| crystal | symmetry | system | theory | remark | defect formation energy [eV] |
|---|---|---|---|---|---|
| MgRhCoSi | F-43m, no. 216 | Co_Mg[0], 32-atom cell, from the pure elements | PET-OMat-S (machine-learned potential) | - | 0.9 |
| Bi2Sb4Se4Te5 | P1, no. 1 | V_Sb[0] (site 2 of 4), 30-atom cell, from the pure elements | r2SCAN+D3(BJ) | - | 1.6 |
| La3Pt4Ge4 | Immm, no. 71 | V_Ge[0] (5-fold site), 33-atom cell, from the pure elements | PET-OMat-S (machine-learned potential) | - | 2.1 |
| Na2AgPbCl6 | R3, no. 146 | Ag_Na[0] (site 2 of 2), 30-atom cell, from the pure elements | PET-MAD-S 1.6 (machine-learned potential) | - | 2.9 |
| Y2GaSi2 | P4/mbm, no. 127 | H_i[0], 30-atom cell, from the pure elements | r2SCAN+SOC | doubtful: it includes the strain energy of another functional's geometry | 0.3 |
| HfPtAl | P-62c, no. 190 | V_Hf[0], 36-atom cell, from the pure elements | HSE06 | doubtful: it includes the strain energy of another functional's geometry | 3.8 |
| V6MoAl | Pm-3, no. 200 | Va_Mo[0], 32-atom cell, from the pure elements | PET-OMat-S (machine-learned potential) | - | 2.4 |
| Pb3Zr2TiO9 | P3m1, no. 156 | V_Pb[0] (site 1 of 3), 30-atom cell, from the pure elements | r2SCAN+rVV10 | doubtful: it includes the strain energy of another functional's geometry | 5.7 |
| Mo3ReS4Se4 | Pmm2 | neutral Se vacancy (next to 3 Mo), 24-atom cell, from the pure elements | HSE06+D3(BJ) | doubtful: it includes the strain energy of another functional's geometry | 3.6 |
| HfZrCN | P4mm, no. 99 | V_C[0] (next to 5 Hf and 1 Zr), 48-atom cell, from the pure elements | r2SCAN+SOC | doubtful: it includes the strain energy of another functional's geometry | 2.1 |
| Ca2Ni3CuSi2 | P3m1, no. 156 | Si_Cu[0], 32-atom cell, from the pure elements | SevenNet-0 (machine-learned potential) | - | -0.6 |
| BeZnSeTe | Pmm2 | neutral Te vacancy, 32-atom cell, from the pure elements | optPBE-vdW | doubtful: it includes the strain energy of another functional's geometry | 2.2 |
| Sc2GeSb2Te7 | P-3m1, no. 164 | O_i[0], 36-atom cell, from the pure elements | rVV10 | - | -3.1 |
| Lu2ZnO4 | C2/m, no. 12 | Lu_i[0], 28-atom cell, from the pure elements | SevenNet-0 (machine-learned potential) | - | -1.4 |
| LaZr2Ga2 | I4/mmm, no. 139 | Ga_Zr[0], 25-atom cell, from the pure elements | r2SCAN+SOC | doubtful: it includes the strain energy of another functional's geometry | -0.6 |
| vanadium digermanide | I4/mmm, no. 139 | B_i[0], 27-atom cell, V-rich | r2SCAN | - | 1.0 |
| BaCaIrGa | R3m, no. 160 | Ca_Ba[0], 28-atom cell, from the pure elements | HSE06 | doubtful: it includes the strain energy of another functional's geometry | -0.1 |
| Li2BaMnV2O8 | P-3, no. 147 | Va_Li[0], 42-atom cell, from the pure elements | PBEsol | - | 2.7 |
| ordered HgS0.5Se0.5 | I-42d, no. 122 | Hg_i[0], 32-atom cell, from the pure elements | r2SCAN | - | 1.5 |
| Si8C7Ge | F-43m, no. 216 | Ge_Si[0] (3-fold site), 64-atom cell, from the pure elements | r2SCAN | - | 1.2 |
| CaCu2Al | R-3m, no. 166 | Cu_i[0], 32-atom cell, from the pure elements | PBEsol | - | 0.6 |
| ScCu4Al | F-43m, no. 216 | Sc_Cu[0], 24-atom cell, from the pure elements | LDA | doubtful: it includes the strain energy of another functional's geometry | 1.1 |
| Zr4AuN3 | P63/mmc | neutral Zr vacancy (6-fold site), 48-atom cell, from the pure elements | PET-OMat-S (machine-learned potential) | - | 3.5 |
| La2Ni4AgSi3 | P-4m2, no. 115 | Si_Ni[0] (site 2 of 3), 30-atom cell, from the pure elements | HSE06 | doubtful: it includes the strain energy of another functional's geometry | 0.2 |
| In3P2Sb | P3m1, no. 156 | P_Sb[0] (site 1 of 2), 48-atom cell, from the pure elements | r2SCAN+D4 | - | -0.5 |
| Pt6PdSn | P4/mmm, no. 123 | Sn_Pt[0] (next to 4 Pd and 8 Pt), 32-atom cell, from the pure elements | r2SCAN+D3(BJ)+SOC | doubtful | -1.2 |
| HfPt3S2Se6 | Cm, no. 8 | Se_S[0] (next to 1 Hf and 2 Pt), 24-atom cell, from the pure elements | HSE06+D3(BJ) | doubtful: it includes the strain energy of another functional's geometry | 0.2 |
| Y4Au3Zn | P4/mmm | neutral Au vacancy (8-fold site), 32-atom cell, from the pure elements | PBEsol | doubtful | 2.1 |
| Ca4RhAg3 | R-3m, no. 166 | V_Ca[0] (next to 5 Ag, 6 Ca and 3 Rh), 32-atom cell, from the pure elements | r2SCAN+D3(BJ)-ATM | doubtful | 1.5 |
| Sr6PtBi2 | P-62m, no. 189 | Sr_Bi[0], 27-atom cell, from the pure elements | HSE06 | doubtful: it includes the strain energy of another functional's geometry | 3.9 |
| Ca5Ge3 | I4/mcm, no. 140 | Ge_i[0], 32-atom cell, Ge-rich | optB88-vdW | doubtful: it includes the strain energy of another functional's geometry | 0.6 |
| Fe7Ir | I4/mmm, no. 139 | V_Fe[0] (site 2 of 3), 32-atom cell, Ir-rich | PBEsol | - | 2.2 |